DFT results

r²SCAN with semicore states gives a Ga atom (bonded to 4 O at 1.81 to 1.84 Å) in amorphous In-Ga oxide (In:Ga = 1:5) (defect-free, quenched sample 3) (remark: such values missed their lab check; a learned potential made the glass) a ⁷¹Ga quadrupole coupling C_Q (eQV_zz/h) of 16.3 MHz. r²SCAN+rVV10 gives the etch step (*Ge)2GeH2 → the surface without it + GeH2(g) (GeH2 leaving; once the site has reacted with 1 H2) on H-terminated Ge(111) (one H per surface Ge atom) (cell area 1.25 nm²) (remark: this method missed its lab check on desorption; includes the relief of any strain from the step before) a reaction energy (products separated) of 3.45 eV. HISS gives a silicon vacancy (V_Si) in the vicinity of the Si(111)-SiO₂ interface (0.7 Å into the Si from interface 2, at a site bonded to 1 O + 3 Si, Fermi level at the VBM of Si, against Si) (remark: one site in one model; a nearby site is lower; a lower state of another sort isn't counted; the defect moves or rebonds away from this site; not checked against measurements) a ΔH_f (q = +2) of 4.29 eV. DFT-HSE06 gives a defect pair of a lithium dopant on a zinc site and a vacant oxygen site in zinc(II) oxide (charge 0, spin 1/2, about Cs symmetry, nucleus: Zn with 3 O at 1.93 to 1.94 Å, 3.27 Å from the atom with the most spin) (remark: this charge is never the stable one; the isotropic part lacks core polarization) a zinc-67 hyperfine interaction along the principal axis of weakest coupling of 82.3 MHz, an intermediate-magnitude principal value of the ⁶⁷Zn hyperfine tensor of 82.5 MHz and a largest-magnitude principal value of the ⁶⁷Zn hyperfine tensor of 101 MHz. r²SCAN+rVV10 with HSE06 band edges gives cobalt in an interstitial position in rhombohedral antimony(III) telluride (using elemental reference phases for the atomic chemical potentials) (remark: an unsure finite-size correction; a lower state may be missing; not checked against measurements) a defect formation enthalpy with the Fermi energy at midgap of 1.12 eV and an equilibrium charge state for a mid-gap Fermi level of 1 e. DFT-r2SCAN predicts that the (10-10) surface plane of beryllia (space group P6₃mc, hexagonal) (wurtzite phase, slab thickness 18.7 Å, relaxation in a 1×1 cell, interlayer spacing at the cut 1.56 Å, mixed Be–O termination on both sides, outermost surface O) has an out-of-plane displacement Δz from the bulk site (positive outward) of -0.05 Å, a lateral displacement relative to the bulk-terminated position of 0.40 Å, a partial charge from Bader analysis of -1.71 e and a closest O-Be contact of 1.487 Å. HSE06 on r²SCAN+rVV10 geometries predicts that Pca2₁ ZrO₂ with 12.5% Ti on the cation sites (ε = -2% (biaxial), (111) film, Zr₂₈Ti₄O₆₄ SQS supercell, uniform P reversal, spacer and polar layers trading places) (remark: not checked against measurements) has a polarisation switching barrier of 22.3 meV per formula unit. ωB97M-V//ωB97X-D3(BJ) predicts that gaseous Cr(CO)5(CNMe) (name: pentacarbonyl(methyl isocyanide)chromium) (remark: the double hybrid and the other functionals disagree) has a vertical IP of 7.37 eV. DFT (LDA) predicts that Pca2₁ Hf₀.₂₅Zr₀.₇₅O₂ with 6.25% La on cation sites, compensated by vacancies on 1.56% of O sites (no applied stress, random alloy modelled by one Zr₂₃Hf₇La₂O₆₃ SQS, single-domain, axis convention: 1 the longest axis, 3 parallel to P on the fluorite-referenced branch) (remark: not checked against measurements) has a piezoelectric charge coefficient (d33) of -3.8 pm/V, a piezoelectric charge coefficient (d31) of -0.6 pm/V, a piezoelectric charge coefficient (d32) of -3.1 pm/V, a piezoelectric charge coefficient (d15) of -2.3 pm/V, a piezoelectric charge coefficient (d24) of 8.3 pm/V and an effective thin-film piezoelectric constant d33,f, clamped in plane, along c of -5.08 pm/V. DD-r²SCAN + one-dimensional multiphonon theory with HSE06 coupling predicts that C on O's site in α-Al2O3 (space group R-3c) (net spin 0 μB at charge +2 and 1 μB at charge +1) (remark: it has rearranged away from the named sites; a lower electronic state was found; one charge is never the lowest (negative U); depends on where the coupling is taken; such values missed their lab check badly, and real capture can be far faster) has a hole-capture cross section of the +1 charge state at 300 K, direct multiphonon process of 1.5e-23 cm². harmonic transition-state theory on r²SCAN+rVV10//rev-vdW-DF2 predicts that the reaction Ru(dmpd)2* → Ru(CH3C(CH2)CC(CH2)CH3)(dmpd)* + H* on Ru(10-11) (dmpd: 2,4-dimethylpentadienyl) (remark: the same calculation in rev-vdW-DF2 missed its lab check on barriers; the barrier may be far too high, as the path may not begin at the reactant's lowest pose) has a log₁₀ of the forward rate constant k_f (s⁻¹) at 200 °C of 6.4, a log₁₀ of the forward rate constant k_f (s⁻¹) at 300 °C of 7.5, a log₁₀ of the forward rate constant k_f (s⁻¹) at 400 °C of 8.2 and a log10 of the probability of reaction per surface impingement from the gas at 300 °C of 0.0. DFT-r2SCAN gives a regular C-C bond with added F near the SiO₂/4H-SiC interface (polar faces, model 4) (1.1 Å deep in 4H-SiC, interface 1, Si-face (0001) 4H-SiC/SiO₂) (remark: one site in one model; the passivant doesn't stay bonded at the defect; the defect moves or rebonds away from this site; not checked against measurements) a dissociation energy for release of a free F atom, defect charge q = 0 in both initial and final states of 2.02 eV and an energy gained on binding a free F atom with the Fermi level at the top of the 4H-SiC valence band of 3.20 eV.